{"formula": "wurtzite AlN", "sg": "No. 186", "case": "nearest-neighbor B_Al–S_N pair, charge 0, spin 1/2, about Cs symmetry, nucleus: Al with 4 N at 1.88 to 1.92 Å, 2.49 Å from the atom with the most spin, mean of 2 alike", "xc": "r²SCAN on HSE06 geometries", "remark": "this charge is never the stable one", "aluminum-27 nuclear quadrupole coupling eQV_zz/h [MHz]": -1.83, "net spin within the atom's Voronoi cell [electrons]": 0.060}